First-principles data

BaZnSn (P63/mmc), r2SCAN structure | r2SCAN | product ρλ of resistivity and mean free path (constant mean free path, along a): 77.8 ×10⁻¹⁶ Ω m² | product ρλ of resistivity and mean free path (constant mean free path, along c): 188 ×10⁻¹⁶ Ω m² | product ρλ of resistivity and mean free path (constant mean free path, from the conductivity's mean over directions): 96.7 ×10⁻¹⁶ Ω m²